Simulation summary

Calculations on monoclinic Cd$_3$ZnMg$_2$Se$_3$Te$_3$ (Cm) with PET-MAD-S 1.6 (machine-learned potential) yield a polycrystalline shear modulus in the Voigt-Reuss-Hill approximation of 16.89 GPa, a VRH-averaged elastic modulus E of 44.74 GPa, a maximum zone-centre vibrational frequency of the computational cell of 255.8 cm⁻¹, an alloy formation enthalpy from the R3m parent compounds MgCdSeTe and ZnCdSeTe of 1.608 meV/atom, a VRH Poisson's ratio of 0.325 and a polycrystalline longitudinal elastic wave velocity v$_l$ of 3.631 km/s.

With PET-MAD-S 1.6 (machine-learned potential), we obtain for tetragonal ordered HgS$_{0.25}$Se$_{0.5}$Te$_{0.25}$ (P-4m2) a polycrystalline shear modulus in the Voigt-Reuss-Hill approximation of 13.52 GPa, a VRH-averaged elastic modulus E of 36.87 GPa, a C$_{11}$ of 69.94 GPa, a C$_{12}$ of 26.21 GPa, a C$_{13}$ of 40.12 GPa and a C$_{33}$ of 54.41 GPa.

With SevenNet-0 (machine-learned potential), we obtain for hexagonal Ga$_4$ScLa (P6/mmm) a polycrystalline shear modulus in the Voigt-Reuss-Hill approximation of 16.68 GPa, a VRH-averaged elastic modulus E of 46.28 GPa, a C$_{11}$ of 111.4 GPa, a C$_{12}$ of 74.95 GPa, a C$_{13}$ of 61.20 GPa and a C$_{33}$ of 61.83 GPa.

With DFT-PBEsol, we obtain for tetragonal ZnSr$_2$ (I4/mmm) a polycrystalline shear modulus in the Voigt-Reuss-Hill approximation of 15.04 GPa, a VRH-averaged elastic modulus E of 36.20 GPa, a C$_{11}$ of 45.33 GPa, a C$_{12}$ of 8.17 GPa, a C$_{13}$ of 10.41 GPa and a C$_{33}$ of 35.23 GPa.

Calculations on tetragonal Ag$_2$LaGeSi (I4mm) with SevenNet-l3i5 (machine-learned potential) yield a polycrystalline shear modulus in the Voigt-Reuss-Hill approximation of 29.94 GPa, a VRH-averaged elastic modulus E of 80.10 GPa, a C$_{11}$ of 120.5 GPa, a C$_{12}$ of 58.02 GPa, a C$_{13}$ of 66.40 GPa and a C$_{33}$ of 117.5 GPa.

Calculations on Ag2SnTe3 (Imm2) with PET-OMat-S (machine-learned potential) yield a polycrystalline shear modulus in the Voigt-Reuss-Hill approximation of 10.68 GPa, a VRH-averaged elastic modulus E of 29.16 GPa, a VRH Poisson's ratio of 0.365, a polycrystalline longitudinal elastic wave velocity v$_l$ of 2.959 km/s, a transverse elastic wave velocity in the polycrystal of 1.362 km/s and a Debye temperature from elastic wave velocities of 140.4 K.

Calculations on ScAlSi (P-62m) with PET-OMAD-S (machine-learned potential) yield a polycrystalline shear modulus in the Voigt-Reuss-Hill approximation of 50.97 GPa, a VRH-averaged elastic modulus E of 129.6 GPa, a C$_{11}$ of 158.2 GPa, a C$_{12}$ of 78.32 GPa, a C$_{13}$ of 54.20 GPa and a C$_{33}$ of 163.5 GPa.

With PET-OMat-S (machine-learned potential), we obtain for Y3OsZn2 (P4/mmm) a polycrystalline shear modulus in the Voigt-Reuss-Hill approximation of 36.39 GPa, a VRH-averaged elastic modulus E of 93.29 GPa, a C$_{11}$ of 127.2 GPa, a C$_{12}$ of 51.34 GPa, a C$_{13}$ of 51.06 GPa and a C$_{33}$ of 89.16 GPa.

Calculations on BaSrYAsO6 (F-43m) with DFT-PBEsol yield a polycrystalline shear modulus in the Voigt-Reuss-Hill approximation of 80.85 GPa, a VRH-averaged elastic modulus E of 206.2 GPa, a C$_{11}$ of 292.8 GPa, a C$_{12}$ of 82.74 GPa and a C$_{44}$ of 67.80 GPa.

With SevenNet-l3i5 (machine-learned potential), we obtain for tetragonal Ir$_3$Ti$_2$Mg (P4/mmm) a polycrystalline shear modulus in the Voigt-Reuss-Hill approximation of 60.80 GPa, a VRH-averaged elastic modulus E of 164.5 GPa, a C$_{11}$ of 249.8 GPa, a C$_{12}$ of 157.3 GPa, a C$_{13}$ of 159.7 GPa and a C$_{33}$ of 222.1 GPa.

With PET-OMAD-S (machine-learned potential), we obtain for cubic MgCa$_3$Se$_4$ (Pm-3m) a polycrystalline shear modulus in the Voigt-Reuss-Hill approximation of 34.28 GPa, a VRH-averaged elastic modulus E of 84.84 GPa, a maximum zone-centre vibrational frequency of the computational cell of 216.1 cm⁻¹, an alloy formation enthalpy from the Fm-3m parent compounds MgSe and CaSe of 36.26 meV/atom, a VRH Poisson's ratio of 0.237 and a polycrystalline longitudinal elastic wave velocity v$_l$ of 5.014 km/s.

With SevenNet-l3i5 (machine-learned potential), we obtain for Mg3GaC (Pm-3m) a polycrystalline shear modulus in the Voigt-Reuss-Hill approximation of 30.44 GPa, a VRH-averaged elastic modulus E of 78.95 GPa, a C$_{11}$ of 114.4 GPa, a C$_{12}$ of 39.99 GPa, a C$_{44}$ of 26.60 GPa and a VRH Poisson's ratio of 0.297.

Calculations on Pt2CuGa2 (P-3m1) with PET-OMat-S (machine-learned potential) yield a polycrystalline shear modulus in the Voigt-Reuss-Hill approximation of 32.85 GPa, a VRH-averaged elastic modulus E of 91.23 GPa, a C$_{11}$ of 177.3 GPa, a C$_{12}$ of 115.9 GPa, a C$_{13}$ of 109.2 GPa and a C$_{33}$ of 206.1 GPa.

Calculations on Be2Ge2P3Sb (C2) with PET-OMat-S (machine-learned potential) yield a polycrystalline shear modulus in the Voigt-Reuss-Hill approximation of 52.09 GPa, a VRH-averaged elastic modulus E of 125.4 GPa, a VRH Poisson's ratio of 0.204, a polycrystalline longitudinal elastic wave velocity v$_l$ of 5.911 km/s, a transverse elastic wave velocity in the polycrystal of 3.605 km/s and a Debye temperature from elastic wave velocities of 439.8 K.

Calculations on VFe2ZnN (P4/mmm) with MACE-MPA-0 (machine-learned potential) (remark: not the ground state) yield a polycrystalline shear modulus in the Voigt-Reuss-Hill approximation of 75.76 GPa, a VRH-averaged elastic modulus E of 199.7 GPa, a C$_{11}$ of 278.1 GPa, a C$_{12}$ of 129.2 GPa, a C$_{13}$ of 108.9 GPa and a C$_{33}$ of 408.1 GPa.

Calculations on orthorhombic Al$_7$Ru (Cmmm) with PET-MAD-S 1.6 (machine-learned potential) yield a polycrystalline shear modulus in the Voigt-Reuss-Hill approximation of 55.48 GPa, a VRH-averaged elastic modulus E of 140.7 GPa, a VRH Poisson's ratio of 0.268, a polycrystalline longitudinal elastic wave velocity v$_l$ of 6.573 km/s, a transverse elastic wave velocity in the polycrystal of 3.701 km/s and a Debye temperature from elastic wave velocities of 498.6 K.

Calculations on Mg4InGaBi2N8 (Pm) with MACE-MPA-0 (machine-learned potential) yield a polycrystalline shear modulus in the Voigt-Reuss-Hill approximation of 46.72 GPa, a VRH-averaged elastic modulus E of 122.4 GPa, a VRH Poisson's ratio of 0.310, a polycrystalline longitudinal elastic wave velocity v$_l$ of 5.450 km/s, a transverse elastic wave velocity in the polycrystal of 2.859 km/s and a Debye temperature from elastic wave velocities of 388.3 K.

With DFT (LDA), we obtain for hexagonal strontium selenide (SrSe) (P6$_3$/mmc) a polycrystalline shear modulus in the Voigt-Reuss-Hill approximation of 28.39 GPa, a VRH-averaged elastic modulus E of 71.31 GPa, a C$_{11}$ of 78.58 GPa, a C$_{12}$ of 35.21 GPa and a C$_{13}$ of 26.32 GPa.

With EAM (force field), we obtain for tetragonal AuAg$_9$ (P4/mmm) a polycrystalline shear modulus in the Voigt-Reuss-Hill approximation of 30.89 GPa, a VRH-averaged elastic modulus E of 84.52 GPa, a C$_{11}$ of 163.4 GPa, a C$_{12}$ of 65.23 GPa, a C$_{13}$ of 94.88 GPa and a C$_{33}$ of 125.0 GPa.

Calculations on MgGeP2 (I-42d) with DFT-PBEsol yield a polycrystalline shear modulus in the Voigt-Reuss-Hill approximation of 30.29 GPa, a VRH-averaged elastic modulus E of 79.23 GPa, a C$_{11}$ of 106.0 GPa, a C$_{12}$ of 51.07 GPa and a C$_{13}$ of 57.68 GPa.

Calculations on triclinic TlClBr$_2$ (P1) with PET-MAD-S 1.6+D3(BJ) (machine-learned potential) yield a polycrystalline shear modulus in the Voigt-Reuss-Hill approximation of 5.41 GPa, a VRH-averaged elastic modulus E of 14.30 GPa and a VRH Poisson's ratio of 0.320.

Calculations on tetragonal SnCaTe$_2$ (P4/mmm) with SOGGA11 yield a polycrystalline shear modulus in the Voigt-Reuss-Hill approximation of 23.21 GPa, a VRH-averaged elastic modulus E of 59.88 GPa, a C$_{11}$ of 81.61 GPa, a C$_{12}$ of 52.42 GPa, a C$_{13}$ of 7.66 GPa and a C$_{33}$ of 128.7 GPa.

Calculations on tetragonal ordered HfSnSe$_{0.5}$S$_{0.5}$ (P4mm) with PET-OMAD-S (machine-learned potential) yield a polycrystalline shear modulus in the Voigt-Reuss-Hill approximation of 48.92 GPa, a VRH-averaged elastic modulus E of 128.3 GPa, a C$_{11}$ of 177.8 GPa, a C$_{12}$ of 102.4 GPa, a C$_{13}$ of 58.01 GPa and a C$_{33}$ of 226.3 GPa.

Calculations on monoclinic Ge$_3$C (C2/m) with GFN1-xTB (tight binding) yield a polycrystalline shear modulus in the Voigt-Reuss-Hill approximation of 49.47 GPa, a VRH-averaged elastic modulus E of 126.7 GPa, a VRH Poisson's ratio of 0.280, a H$_V$ (empirical estimate) of 7.469 GPa, a polycrystalline longitudinal elastic wave velocity v$_l$ of 5.547 km/s and a transverse elastic wave velocity in the polycrystal of 3.064 km/s.

With DFT-PBEsol, we obtain for tetragonal ScAgTe$_2$ (P-4m2) a polycrystalline shear modulus in the Voigt-Reuss-Hill approximation of 5.74 GPa, a VRH-averaged elastic modulus E of 16.53 GPa, a C$_{11}$ of 59.46 GPa, a C$_{12}$ of 38.69 GPa and a C$_{13}$ of 41.26 GPa.

With DFT-PBEsol, we obtain for cubic titanium orthosilicate (TiSiO$_4$) (F-43m) a polycrystalline shear modulus in the Voigt-Reuss-Hill approximation of 25.79 GPa, a VRH-averaged elastic modulus E of 72.07 GPa, a C$_{11}$ of 139.8 GPa, a C$_{12}$ of 105.6 GPa and a C$_{44}$ of 33.95 GPa.

Calculations on trigonal PbCa$_2$Se$_3$ (P-3m1) with PET-OMAD-S (machine-learned potential) yield a polycrystalline shear modulus in the Voigt-Reuss-Hill approximation of 30.30 GPa, a VRH-averaged elastic modulus E of 75.18 GPa, a C$_{11}$ of 83.97 GPa, a C$_{12}$ of 25.48 GPa, a C$_{13}$ of 33.69 GPa and a C$_{33}$ of 81.00 GPa.

Calculations on Ga2SiS (I-42d) with PET-OMAD-S+D3(BJ) (machine-learned potential) yield a polycrystalline shear modulus in the Voigt-Reuss-Hill approximation of 33.35 GPa, a VRH-averaged elastic modulus E of 86.01 GPa, a C$_{11}$ of 95.62 GPa, a C$_{12}$ of 56.57 GPa, a C$_{13}$ of 51.47 GPa and a C$_{33}$ of 103.0 GPa.

Calculations on orthorhombic Sn$_2$CuAuNi$_4$ (Amm2) with SevenNet-l3i5 (machine-learned potential) yield a polycrystalline shear modulus in the Voigt-Reuss-Hill approximation of 30.04 GPa, a VRH-averaged elastic modulus E of 84.07 GPa, a VRH Poisson's ratio of 0.400, a polycrystalline longitudinal elastic wave velocity v$_l$ of 4.099 km/s, a transverse elastic wave velocity in the polycrystal of 1.677 km/s and a Debye temperature from elastic wave velocities of 233.1 K.

With SevenNet-l3i5 (machine-learned potential), we obtain for monoclinic YAcRb$_2$Te$_4$ (P2/m) a polycrystalline shear modulus in the Voigt-Reuss-Hill approximation of 10.83 GPa, a VRH-averaged elastic modulus E of 27.89 GPa, a VRH Poisson's ratio of 0.288, a polycrystalline longitudinal elastic wave velocity v$_l$ of 2.701 km/s, a transverse elastic wave velocity in the polycrystal of 1.475 km/s and a Debye temperature from elastic wave velocities of 141.4 K.

Calculations on monoclinic TaLaCa$_2$O$_6$ (C2/m) with MACE-MPA-0 (machine-learned potential) yield a polycrystalline shear modulus in the Voigt-Reuss-Hill approximation of 50.46 GPa, a VRH-averaged elastic modulus E of 133.7 GPa, a VRH Poisson's ratio of 0.325, a polycrystalline longitudinal elastic wave velocity v$_l$ of 5.879 km/s, a transverse elastic wave velocity in the polycrystal of 2.995 km/s and a Debye temperature from elastic wave velocities of 408.4 K.

With PET-OMat-S (machine-learned potential), we obtain for hexagonal Pt$_6$TaSi$_4$ (P-6m2) a polycrystalline shear modulus in the Voigt-Reuss-Hill approximation of 40.87 GPa, a VRH-averaged elastic modulus E of 114.5 GPa, a C$_{11}$ of 242.9 GPa, a C$_{12}$ of 173.4 GPa, a C$_{13}$ of 163.0 GPa and a C$_{33}$ of 244.1 GPa.